[r²SCAN+rVV10 with independent particles and HSE06's gap, at long wavelengths] LiCuNbBr7 [C2], gap: HSE06, wavelength: 589, thickness: 500: n(0) (IPA) = 2.63, IPA birefringence Δn(0) in the static limit = 0.503
[r²SCAN+rVV10 with independent particles and HSE06's gap, at long wavelengths] Lu2CdSe4 [Fd-3m], gap: HSE06, wavelength: 589, thickness: 500: n(0) (IPA) = 2.53, IPA birefringence Δn(0) in the static limit = 0.000
[r²SCAN with independent particles and G0W0's gap, at long wavelengths] BaSi5PN9 [Cm], gap: G0W0, wavelength: 589, thickness: 500: n(0) (IPA) = 1.95, IPA birefringence Δn(0) in the static limit = 0.036
[r²SCAN+rVV10 with independent particles and HSE06's gap, at long wavelengths] Ca5SnBr6 [C2/m], gap: HSE06, wavelength: 589, thickness: 500: n(0) (IPA) = 2.17, IPA birefringence Δn(0) in the static limit = 0.053
[r²SCAN+U with independent particles and r²SCAN+U's gap, at long wavelengths] CrWCl6 [P2/m], gap: own, wavelength: 589, thickness: 500: n(0) (IPA) = 1.77, IPA birefringence Δn(0) in the static limit = 0.183
[r²SCAN with independent particles and HSE06's gap, at long wavelengths] NaCa4As3 [P1], gap: HSE06, wavelength: 589, thickness: 500: n(0) (IPA) = 2.74, IPA birefringence Δn(0) in the static limit = 0.100
[r²SCAN with independent particles and HSE06's gap, at long wavelengths] SrPb2TeO6 [R-3], gap: HSE06, wavelength: 589, thickness: 500: n(0) (IPA) = 2.13, IPA birefringence Δn(0) in the static limit = 0.041
[r²SCAN with independent particles and G0W0's gap, at long wavelengths] BaSi6ON8 [Pnnm], gap: G0W0, wavelength: 589, thickness: 500: n(0) (IPA) = 1.90, IPA birefringence Δn(0) in the static limit = 0.016